DFT results

InGa6Sb3As4 in R3m | SevenNet-l3i5 (machine-learned potential) (remark: without LO-TO splitting) | ω$_{max}$(Γ): 226 cm^-1
ScTiNi in #62 | r²SCAN | θ$_D$ from elastic constants: 383.1 K
AuPdNiGa in #47 | PBEsol (remark: doubtful: it relaxed to a cell whose proportions differ from the given one's by over 8%) | average DOS within approximately ±0.2 eV of the Fermi level: 0.366 states/eV per atom | mean magnitude of the group velocity on the Fermi surface: 2.481 10⁵ m/s | arithmetic mean of the Voigt and Reuss shear moduli: 69.59 GPa | aggregate Young's modulus Y (VRH): 185.5 GPa | VRH Poisson's ratio: 0.333 | longitudinal wave speed c$_L$ in a polycrystal: 4.642 km/s
MgHg5Se6 in R32 | MACE-MPA-0 (machine-learned potential) (remark: without LO-TO splitting) | ω$_{max}$(Γ): 240 cm^-1
TaMoCo$_3$Ni$_3$ in #38 | LDA (VWN) | calculated band gap: 0.0 eV
MgCdHg$_2$Se$_4$ in #2, under biaxial strain of +1.2% in the (010) plane | PBEsol | direction-averaged hole mass m$_h$ (harmonic mean): 0.739 m_0 | strain energy: 0.831 meV atom⁻¹ | average in-plane normal stress (+ tensile, − compressive): 0.493 GPa
RbBrI$_6$ in #166 | PBEsol | CBM effective mass: 0.22 m_0
VTa$_3$C$_3$Si in #160 | MACE-MPA-0 (machine-learned potential) | softest optical mode frequency at q = 0 (negative if unstable): 31.36 cm^-1